GGA-PBEsol gives Co2PtNi3 (space group P3m1) (-1.2% biaxial strain in the (0001) plane) a density of states within about 0.2 eV of the Fermi energy of 1.204 states/eV per atom, an electron spin polarization in an energy window around EF of -72.04 %, a maximum local spin moment of 1.753 μB, an orbital moment of the most magnetic element of 0.078 μB, a total energy per atom referenced to zero strain of 5.586 meV/atom and an average in-plane normal stress (+ tensile, − compressive) of -6.451 GPa.